Simulation summary

Within r²SCAN, an In atom (with a share of the trapped electrons; neighbours O at 2.13, 2.14 and 2.19 Å; nearest metal In at 3.00 Å; 2.39 Å from the defect) at interstitial H (charge -1; as a hydroxyl; nearest metals In at 2.4 Å, In at 2.5 Å, In at 2.6 Å, In at 2.7 Å and In at 2.9 Å) in amorphous mixed oxide of indium, gallium and zinc in the atomic proportions 10:1:1 (remark: a learned potential made the glass; the structure isn't a minimum in HSE06; it may ionize in a larger cell; metals trap two of the electrons, and in HSE06 such forms are almost never as stable as charge +1; includes a lasting rearrangement of the glass) is found to have a s-electron gain inside the atomic sphere vs. the same atom with no defect of 0.22.

Within r²SCAN, a Ga atom (with a share of the trapped electrons; neighbours O at 1.89, 1.90 and 1.90 Å; nearest metal In at 2.59 Å; 2.83 Å from the defect) at interstitial H (charge -1; as a hydroxyl; nearest metals Zn at 2.3 Å, Zn at 2.4 Å, Ga at 2.7 Å, Zn at 2.7 Å and Ga at 2.7 Å) in amorphous mixed oxide of indium, gallium and zinc in the atomic proportions 2:2:1 (remark: a learned potential made the glass; the structure isn't a minimum in HSE06; metals trap two of the electrons, and in HSE06 such forms are almost never as stable as charge +1) is found to have a s-electron gain inside the atomic sphere vs. the same atom with no defect of 0.10.

A Ga atom (with a share of the trapped electrons; neighbours O at 1.90, 1.91 and 1.93 Å; nearest metal Zn at 2.38 Å; 2.76 Å from the defect) at interstitial H (charge -1; as a hydroxyl; nearest metals Zn at 2.5 Å, Ga at 2.7 Å, Ga at 2.8 Å, Zn at 2.8 Å and In at 2.9 Å) in amorphous InGaZnO4 (cooled at 3 K/ps) was studied in r²SCAN (remark: a learned potential made the glass; metals trap two of the electrons, and in HSE06 such forms are almost never as stable as charge +1), where its s-electron gain inside the atomic sphere vs. the same atom with no defect equals 0.11.

Within r²SCAN, an In atom (with a share of the trapped electrons; neighbours O at 2.10, 2.12, 2.16 and 2.35 Å; nearest metal Ga at 2.74 Å; 1.77 Å from the defect) at an O vacancy holding one H (charge -1; as H on metal; the missing O was bonded to 1 In and 2 Ga; nearest metals Ga at 1.7 Å, In at 1.8 Å, Ga at 2.3 Å, Ga at 3.2 Å and Ga at 3.3 Å) in amorphous mixed oxide of indium, gallium and zinc in the atomic proportions 1:4:1 (remark: a learned potential made the glass; metals trap two of the electrons, and in HSE06 such forms are almost never as stable as charge +1) is found to have a s-electron gain inside the atomic sphere vs. the same atom with no defect of 0.10.

A Ga atom (with a share of the trapped electrons; neighbours O at 1.89, 1.95 and 2.02 Å; nearest metal Zn at 2.52 Å; 1.55 Å from the defect) at an O vacancy (charge 0; the missing O was bonded to 1 Ga and 3 Zn; nearest metals Zn at 1.5 Å, Ga at 1.5 Å, Zn at 2.0 Å, Zn at 2.3 Å and Zn at 3.4 Å) in amorphous mixed oxide of indium, gallium and zinc in the atomic proportions 1:3:6 was studied in r²SCAN (remark: a learned potential made the glass), where its s-electron gain inside the atomic sphere vs. the same atom with no defect equals 0.12.

A Zn atom (with a share of the trapped electrons; neighbours O at 1.89, 2.02 and 2.06 Å; nearest metal Ga at 2.35 Å; 2.35 Å from the defect) at interstitial H (charge -1; as a hydroxyl; nearest metals Zn at 2.3 Å, In at 2.6 Å, Ga at 2.7 Å, In at 2.8 Å and Ga at 2.8 Å) in amorphous mixed oxide of indium, gallium and zinc in the atomic proportions 1:1:4 was studied in r²SCAN (remark: a learned potential made the glass; it may ionize in a larger cell; metals trap two of the electrons, and in HSE06 such forms are almost never as stable as charge +1), where its s-electron gain inside the atomic sphere vs. the same atom with no defect equals 0.10.

Within r²SCAN, an In atom (with a share of the trapped electrons; neighbours O at 2.08, 2.11, 2.29 and 2.32 Å; nearest metal In at 2.84 Å; 2.73 Å from the defect) at interstitial H (charge -1; as a hydroxyl; nearest metals In at 2.6 Å, In at 2.6 Å, In at 2.7 Å, Ga at 2.8 Å and Ga at 2.9 Å) in amorphous In-Ga oxide (In:Ga = 3:1) (remark: a learned potential made the glass; it may ionize in a larger cell; metals trap two of the electrons, and in HSE06 such forms are almost never as stable as charge +1) is found to have a s-electron gain inside the atomic sphere vs. the same atom with no defect of 0.08.

Within r²SCAN, a Ga atom (with a share of the trapped electrons; neighbours O at 1.83, 1.89 and 1.90 Å; nearest metal Zn at 2.60 Å; 1.55 Å from the defect) at an O vacancy (charge 0; the missing O was bonded to 1 Ga and 2 Zn; nearest metals Ga at 1.6 Å, Zn at 1.6 Å, Zn at 1.7 Å, Zn at 3.2 Å and Ga at 3.3 Å) in a-GaZnO (Ga:Zn = 1:5) (remark: a learned potential made the glass) is found to have a s-electron gain inside the atomic sphere vs. the same atom with no defect of 0.05.

Within r²SCAN, an In atom (with a share of the trapped electrons; neighbours O at 2.08, 2.23, 2.24 and 2.28 Å; nearest metal In at 2.78 Å; 2.01 Å from the defect) at an O vacancy holding one H (charge -1; as H on metal; the missing O was bonded to 3 In and 1 Zn; nearest metals In at 2.0 Å, In at 2.1 Å, Zn at 2.3 Å, In at 2.5 Å and Zn at 3.3 Å) in amorphous mixed oxide of indium, gallium and zinc in the atomic proportions 2:1:1 (remark: a learned potential made the glass; it may ionize in a larger cell; metals trap two of the electrons, and in HSE06 such forms are almost never as stable as charge +1; includes a lasting rearrangement of the glass) is found to have a s-electron gain inside the atomic sphere vs. the same atom with no defect of 0.12.

Within r²SCAN, an In atom (with a share of the trapped electrons; neighbours O at 2.10, 2.17, 2.38 and 2.42 Å; nearest metal In at 2.81 Å; 3.99 Å from the defect) at interstitial H (charge -1; as a hydroxyl; nearest metals Zn at 2.3 Å, Zn at 2.4 Å, Ga at 2.5 Å, In at 2.7 Å and In at 3.0 Å) in amorphous In-Ga-Zn oxide (In:Ga:Zn = 1:2:1) (remark: a learned potential made the glass; metals trap two of the electrons, and in HSE06 such forms are almost never as stable as charge +1) is found to have a s-electron gain inside the atomic sphere vs. the same atom with no defect of 0.16.

An In atom (with a share of the trapped electrons; neighbours O at 2.12, 2.15, 2.23 and 2.42 Å; nearest metal In at 2.95 Å; 1.82 Å from the defect) at an O vacancy holding one H (charge -1; as H on metal; the missing O was bonded to 2 In, 1 Ga and 1 Zn; nearest metals In at 1.5 Å, In at 1.8 Å, In at 2.6 Å, In at 2.8 Å and Ga at 3.4 Å) in amorphous In-Ga-Zn oxide (In:Ga:Zn = 2:3:1) was studied in r²SCAN (remark: a learned potential made the glass; metals trap two of the electrons, and in HSE06 such forms are almost never as stable as charge +1), where its s-electron gain inside the atomic sphere vs. the same atom with no defect equals 0.12.

Within r²SCAN, a Ga atom (with a share of the trapped electrons; neighbours O at 1.84, 1.94 and 1.95 Å; nearest metal Ga at 2.49 Å; 1.6 Å from the defect) at an O vacancy (charge 0; the missing O was bonded to 3 Ga; nearest metals Ga at 1.6 Å, Ga at 1.6 Å, Ga at 1.9 Å, Ga at 3.4 Å and Ga at 3.5 Å) in Ga₂O₃ in the amorphous phase (remark: a learned potential made the glass) is found to have a s-electron gain inside the atomic sphere vs. the same atom with no defect of 0.09.

An In atom (with a share of the trapped electrons; neighbours O at 2.12, 2.15, 2.20 and 2.25 Å; nearest metal Ga at 2.64 Å; 2.21 Å from the defect) at an O vacancy (charge 0; the missing O was bonded to 3 In and 1 Ga; nearest metals Ga at 1.7 Å, In at 2.2 Å, In at 2.5 Å, In at 2.6 Å and Zn at 3.1 Å) in amorphous In-Ga-Zn oxide (In:Ga:Zn = 1:3:2) was studied in r²SCAN (remark: a learned potential made the glass), where its s-electron gain inside the atomic sphere vs. the same atom with no defect equals 0.09.

An In atom (with a share of the trapped electrons; neighbours O at 2.10, 2.24 and 2.34 Å; nearest metal Zn at 2.96 Å; 3.68 Å from the defect) at interstitial H (charge -1; as a hydroxyl; nearest metals Zn at 2.4 Å, Zn at 2.4 Å, In at 2.6 Å, In at 2.7 Å and In at 2.9 Å) in amorphous mixed oxide of indium, gallium and zinc in the atomic proportions 3:1:2 was studied in r²SCAN (remark: a learned potential made the glass; the structure isn't a minimum in HSE06; it may ionize in a larger cell; metals trap two of the electrons, and in HSE06 such forms are almost never as stable as charge +1; includes a lasting rearrangement of the glass), where its s-electron gain inside the atomic sphere vs. the same atom with no defect equals 0.19.

Within r²SCAN, an In atom (with a share of the trapped electrons; neighbours O at 2.15, 2.16, 2.16, 2.27 and 2.52 Å; nearest metal In at 3.09 Å; 1.73 Å from the defect) at an O vacancy (charge 0; the missing O was bonded to 3 In and 1 Zn; nearest metals In at 1.7 Å, In at 2.1 Å, Zn at 2.4 Å, In at 2.7 Å and Zn at 3.1 Å) in amorphous mixed oxide of indium, gallium and zinc in the atomic proportions 4:2:3 (remark: a learned potential made the glass; it may ionize in a larger cell) is found to have a s-electron gain inside the atomic sphere vs. the same atom with no defect of 0.09.

A Ga atom (with a share of the trapped electrons; neighbours O at 1.83, 1.87 and 1.93 Å; nearest metal Zn at 2.74 Å; 1.57 Å from the defect) at an O vacancy (charge 0; the missing O was bonded to 1 In, 1 Ga and 2 Zn; nearest metals Ga at 1.6 Å, In at 1.7 Å, Zn at 2.4 Å, Zn at 2.5 Å and Zn at 3.5 Å) in amorphous In-Ga-Zn oxide (In:Ga:Zn = 4:1:1) was studied in r²SCAN (remark: a learned potential made the glass), where its s-electron gain inside the atomic sphere vs. the same atom with no defect equals 0.07.

An In atom (with a share of the trapped electrons; neighbours O at 2.11, 2.14, 2.14 and 2.60 Å; nearest metal In at 2.75 Å; 3.91 Å from the defect) at an O vacancy holding one H (charge -1; as H on metal; the missing O was bonded to 4 Ga; nearest metals Ga at 1.7 Å, Ga at 2.0 Å, Ga at 2.2 Å, Ga at 2.2 Å and Ga at 3.3 Å) in amorphous In-Ga oxide (In:Ga = 1:2) was studied in r²SCAN (remark: a learned potential made the glass; it may ionize in a larger cell; metals trap two of the electrons, and in HSE06 such forms are almost never as stable as charge +1), where its s-electron gain inside the atomic sphere vs. the same atom with no defect equals 0.19.

Within r²SCAN, a Zn atom (with a share of the trapped electrons; neighbours O at 1.98, 2.04 and 2.05 Å; nearest metal Ga at 2.38 Å; 3.55 Å from the defect) at interstitial H (charge -1; as a hydroxyl; nearest metals Zn at 2.4 Å, Ga at 2.5 Å, Zn at 2.5 Å, Zn at 2.5 Å and Ga at 3.0 Å) in a-GaZnO (Ga:Zn = 1:2) (remark: a learned potential made the glass; metals trap two of the electrons, and in HSE06 such forms are almost never as stable as charge +1) is found to have a s-electron gain inside the atomic sphere vs. the same atom with no defect of 0.15.

Within r²SCAN, an In atom (with a share of the trapped electrons; neighbours O at 2.07, 2.12, 2.17 and 2.50 Å; nearest metal In at 2.89 Å; 1.9 Å from the defect) at an O vacancy holding one H (charge -1; as H on metal; the missing O was bonded to 3 In; nearest metals In at 1.4 Å, In at 1.9 Å, In at 2.3 Å, In at 3.1 Å and In at 3.8 Å) in In₂O₃ in the amorphous phase (remark: a learned potential made the glass; metals trap two of the electrons, and in HSE06 such forms are almost never as stable as charge +1) is found to have a s-electron gain inside the atomic sphere vs. the same atom with no defect of 0.09.

Within r²SCAN, an In atom (with a share of the trapped electrons; neighbours O at 2.12, 2.14 and 2.25 Å; nearest metal In at 2.98 Å; 2.99 Å from the defect) at an O vacancy holding one H (charge -1; as H on metal; the missing O was bonded to 1 In, 1 Ga and 1 Zn; nearest metals Ga at 1.8 Å, Zn at 2.1 Å, In at 2.7 Å, In at 3.0 Å and Zn at 3.0 Å) in amorphous In-Ga-Zn oxide (In:Ga:Zn = 5:1:6) (remark: a learned potential made the glass; it may ionize in a larger cell; metals trap two of the electrons, and in HSE06 such forms are almost never as stable as charge +1; includes a lasting rearrangement of the glass) is found to have a s-electron gain inside the atomic sphere vs. the same atom with no defect of 0.26.